Calculated properties

## thermal ALD of Ru on Ru(10-15) from Ru(acac)3, then HCOOH, doses: 10 Pa for 2 s then 100 Pa for 10 s, with 5 s purges, acac: acetylacetonate
a mean-field microkinetic model on RPBE//rev-vdW-DF2 (worse than guessing on published processes) results
remark: this model missed its lab check; every site acts as a step edge in the model; the precursor already loosens a ligand as it lands; the model has no sink for the precursor's carbon, so any that stays limits growth; no growth of Ru; that may be false, as this functional puts deposition too far uphill; not yet steady
net Ru growth per cycle (100 °C): 0.0066 atoms/nm²

## Cu(111) (clean surface), reaction PhSH → SPh* + H* (by S-H scission; PhSH = benzenethiol), cell footprint 0.88 nm², gas pressure set to 10 Pa
transition-state theory on rev-vdW-DF2//r2SCAN+rVV10 results
remark: this method missed its lab check on sticking probabilities; assumes that the H is carried off
log10 of the net rate per site in s⁻¹, ignoring competing reactions (150 °C): 4.3
log10 of the net rate per site in s⁻¹, ignoring competing reactions (250 °C): 4.0
log10 of the net rate per site in s⁻¹, ignoring competing reactions (350 °C): 3.5
log10 of the net rate per site in s⁻¹, ignoring competing reactions (450 °C): 3.1

## the gas-phase dissociative electron attachment e⁻ + BMe3(NCMe) → BMe2(NCMe) + CH3⁻, NCMe: acetonitrile
B2GP-PLYP-D3(BJ)//ωB97X-D3(BJ) results
remark: not checked against measurements
thermochemical threshold energy at 0 K: 2.68 eV

## cleavage of the Si-O bond in the hydrogen silsesquioxane model cluster SiH(OH)$_2$-OSiH$_3$ by aqueous OH⁻, extra explicit waters: 3, etchant: 1 M, mechanism: associative
ωB97M-V/SMD//B3LYP-D4 results
remark: this method missed its lab check
electronic energy of the reactant complex relative to the separated reactants: -90.4 kJ/mol
electronic energy of the first transition state relative to the separated reactants (Si-O forms): -35.6 kJ/mol
electronic energy of the intermediate relative to the separated reactants (adduct): -78.8 kJ/mol
electronic energy of the second transition state relative to the separated reactants (Si-O breaks): -60.6 kJ/mol
electronic energy of the product complex relative to the separated reactants: -91.1 kJ/mol

## bare Ru(0001) versus methylated amorphous SiO$_2$ (a model of SiOCH), with 2.8 Si-CH$_3$ and 1.4 OH per nm², initial uptake of bis(ethylcyclopentadienyl)ruthenium after the inhibitor trimethoxy(propyl)silane (100 Pa; a full layer wherever it stays), precursor partial pressure 10 Pa
transition-state theory on r2SCAN+rVV10 (no better than guessing on published processes) results
remark: this method missed its lab check on sticking probabilities; first steps on ideal surfaces, not a film's selectivity; one patch of a glass that a learned potential made; the slab may have a lower form; this approach missed its lab check on selectivity; uptake on Ru(0001) is rough; uptake on SiOCH may be too high
log10 of the uptake rate on Ru(0001) over that on SiOCH (250 °C): 5.7
log10 of the uptake rate on Ru(0001) over that on SiOCH (350 °C): 3.9

## β-Si3N4(0001) with 6.0 NH2 and 6.0 NH per nm², band of the bend of NH bonded to two Si (the 2nd highest in wavenumber of 4 such; one mode per cell) at the reacting site after the step N-HfCl3* + NH3 → N-HfCl2(NH2)* + HCl (earlier: HfCl4 binds at N-H and loses Cl as HCl), 1.5 nm² cell
rev-vdW-DF2 results
remark: not checked against measurements; the product may have lower forms
infrared intensity (per cell, field normal to the surface): 2.8 km/mol

## 4-layer stack of InSe in AbbA BccB CaaC AbbA stacking, stacking read from the bottom up, capitals denote anions, perpendicular displacement field D/ε0, positive from bottom to top, ions clamped, steps taken as upper minus lower vacuum with the bare field's potential drop subtracted
r2SCAN+rVV10 results
remark: not checked against measurements
electrostatic potential step at 2 V/nm: 5774.8 mV

## H$_2$ adsorption on Ge(100)-2×1 with a single Cl on each atom of every dimer, not dissociated, surface concentration 0.78E14 cm-2
r2SCAN+rVV10 results
remark: not checked against measurements
adsorption energy (negative if bound): -0.04 eV

## cleavage of the Si–Si bond in the Si cluster model SiH(SiH$_3$)(OH)-SiH$_3$ by HF in water, extra explicit waters: 3, etchant: 1 M, mechanism: associative
ωB97M-V/C-PCM//B3LYP-D4 results
remark: this method missed its lab check
Gibbs energy barrier at 25 °C (largest rise from the reactants or any minimum reached first): 96.1 kJ/mol
log10 of the Eyring rate per bond in s⁻¹ (25 °C, 1 mol/L of etchant): -4.1

## dissociation of aqueous [Ga(OH)$_3$(H$_2$O)$_2$] into [Ga(OH)$_4$]⁻, H⁺ and H$_2$O
ωB97M-V/SMD//B3LYP-D4 with no outer waters and a literature proton hydration energy results
remark: this method missed its lab check; the method's mean absolute error on like measurements is 4.1 log units
pKa at 25 °C: 1.3
standard Gibbs energy of reaction at 25 °C: 7.4 kJ/mol

## Y$_2$Al$_3$Si$_2$ in C2/m, no. 12, relaxed using the r2SCAN functional, b the shortest axis and a the longest
r²SCAN results
mean Fermi velocity: 7.41 ×10⁵ m/s

## Mo(110) surface reaction step MoO$_2$F$_2$(s) + AlH$_3$(s) → AlH$_3$F(s) + MoO$_2$F(s), with (s) denoting an adsorbed surface species
harmonic transition-state theory on RPBE//rev-vdW-DF2 results
remark: a much lower path may exist; DFT didn't follow the whole path; a reactant or product has no intact minimum
log10 of the forward rate constant in s⁻¹ (200 °C, per site at unit coverages): -3.5
log10 of the forward rate constant in s⁻¹ (300 °C, per site at unit coverages): -0.7
log10 of the forward rate constant in s⁻¹ (400 °C, per site at unit coverages): 1.2

## the aqueous cleavage of the Si-O bond of Si(OH)3-OSiF3 (a cluster model of SiO2) by H3PO4, 3 further explicit waters, etchant at 1 mol/L, an alternative to the lowest path found, associative path
LC-ωPBE-D3(BJ)/SMD//B3LYP-D4 results
remark: this method missed its lab check
Gibbs energy barrier at 25 °C (largest rise from the reactants or any minimum reached first): 74.7 kJ/mol

## sublimation 1/2 Zr2(C8H14NO2)2(OiPr)6(s) → ZrC17H35NO5(g) (C8H14NO2 has SMILES COCCN=C(C)C=C(C)[O-]), molecular solid, P-1, 1 f.u. per primitive cell
PBE0-D4//rev-vdW-DF2 results
remark: the same calculation in rev-vdW-DF2 missed its lab check on differences between like compounds
static sublimation energy (no vibrations): 138.6 kJ/mol
sublimation enthalpy at 298 K (estimated as the static energy minus 2RT): 133.7 kJ/mol

## RhAl(110) slab with Al/Rh termination carrying adsorbed Al(CH$_3$CH(CH$_2$)CH$_3$)2
optB88-vdW//rev-vdW-DF2 results
remark: the same calculation in rev-vdW-DF2 missed its lab check
formation energy (against Al(s), CH4(g) and H2(g)): 2.88 eV

## ZrO$_2$ in the monoclinic P21/c phase with cation-site fractions of 3.12% Gd and 3.12% Sc and a compensating O-site vacancy fraction of 1.56%, relaxed lattice parameters and positions (zero stress), one Zr$_{30}$GdScO$_{63}$ SQS, no configurational averaging
r²SCAN results
remark: not checked against measurements
mean optical permittivity: 4.79